Simulation summary

PBEsol predicts that rhombohedral Ru$_3$AlCo$_3$ (space group R3m, No. 160) (-2.4% [0001] uniaxial strain) (remark: not the ground state) has a density of states within about 0.2 eV of the Fermi level of 1.238 states/eV per atom, a spin polarisation near the Fermi level of -16.62 %, a largest spin moment on one atom of 1.528 μB and a uniaxial stress, positive in tension of -10.78 GPa. HSE06 gives cubic PdIn (space group Pm$\bar{3}$m, No. 221) (+3% (111) biaxial strain, out-of-plane dimension fixed) a density of states within about 0.2 eV of the Fermi level of 0.271 states/eV per atom, a mean Fermi velocity of 13.45 10⁵ m/s, an energy relative to the unstrained cell of 23.02 meV/atom and a mean in-plane stress, positive in tension of 6.965 GPa.